Computed values

When CrCo8 (I4/mmm) is calculated with r2SCAN, the DOS near E_F (about ±0.2 eV) is 0.779 states/eV per atom, the spin polarization P close to the Fermi level is -14.73 % and the maximum spin magnetic moment on a single atom is 2.769 μ_B.
When VMoSi (Pnma, No. 62) is calculated with HLE17, the DOS near E_F (about ±0.4 eV) is 0.885 states/eV per atom.
We ran HSE06 on Y4GaAlN6 (C2/m, No. 12) and found that its E_f is -1.31 eV/atom.
When SrAgAs (I4_1md, No. 109) is calculated with LDA, the DOS near E_F (about ±0.2 eV) is 0.188 states/eV per atom.
We ran PET-OMat-S (machine-learned potential) on NiAgAl3 (Cm, No. 8) and found that its cell volume per atom is 15.3 Å3/atom.
We ran r2SCAN on L12 AuCu3 (Pm-3m) and found that its ν_VRH is 0.356, its longitudinal wave speed c_L in a polycrystal is 4.339 km/s, its transverse elastic wave velocity in the polycrystal is 2.053 km/s and its θ_D from elastic constants is 290.9 K. When AuCu3 (Pm-3m) is measured, the Debye temperature is 285 K (calorimetric, ordered).
When Ge2Bi2Se5 (Cm, No. 8) is calculated with HSE06, the computed E_g (direct) is 0.776 eV.
When tribromofluoromethane (Pnma, No. 62) (at 6 GPa) is calculated with HSE06+D3(BJ), the cell volume per atom is 19.8 Å3/atom.